Computed values

Task: estimate the HSE06 hybrid DFT result for a magnesium–nitrogen defect pair (Mg_{Ga}–N_{O}) in β-gallium sesquioxide (space group C2/m) (charge +3, spin 1/2, on the O site with 3 Ga at a mean 1.91 Å and the Ga site with 6 O at a mean 2.00 Å, about C1 symmetry).
Answer: spin population summed over all Ga atoms 0.03 electrons, spin population summed over all Mg atoms 0.01 electrons, spin population summed over all N atoms 0.64 electrons and spin population summed over all O atoms 0.33 electrons

Q: What does PBEsol on HSE06 geometries give for a manganese–zinc defect pair (Mn_{Ga}–Zn_{Ga}) in hexagonal gallium mononitride (charge 0, spin 3/2, about Cs symmetry)?
A: The spin population summed over all Ga atoms is 0.14 electrons, the spin population summed over all Mn atoms is 2.70 electrons, the spin population summed over all N atoms is 0.16 electrons and the spin population summed over all Zn atoms is 0.00 electrons.

Q: What does HSE06 hybrid DFT give for technetium replacing gallium in zincblende gallium monophosphide (charge -1, spin 1/2, about C3v symmetry)?
A: The spin population summed over all Ga atoms is 0.19 electrons, the spin population summed over all P atoms is 0.25 electrons and the spin population summed over all Tc atoms is 0.56 electrons.

Task: estimate the HSE06 hybrid DFT result for interstitial N in InGaZnO4 (space group P2/m) (Ga and Zn ordered in rows, charge 0, spin 1/2, about Cs symmetry).
Answer: spin population summed over all Ga atoms 0.00 electrons, spin population summed over all In atoms 0.01 electrons, spin population summed over all N atoms 0.75 electrons, spin population summed over all O atoms 0.23 electrons and spin population summed over all Zn atoms 0.00 electrons

Q: What does r²SCAN on HSE06 geometries give for a gallium–nitrogen defect pair (Ga_{Hf}–N_{O}) in HfZrO4 (hafnium zirconate) (space group Pc) (polar orthorhombic phase, Hf and Zr in alternate (001) planes, charge +3, spin 1/2, on the O site with 1 Hf and 2 Zr at a mean 2.11 Å, about C1 symmetry)?
A: The spin population summed over all Ga atoms is 0.02 electrons, the spin population summed over all Hf atoms is 0.01 electrons, the spin population summed over all N atoms is 0.52 electrons, the spin population summed over all O atoms is 0.43 electrons and the spin population summed over all Zr atoms is 0.02 electrons.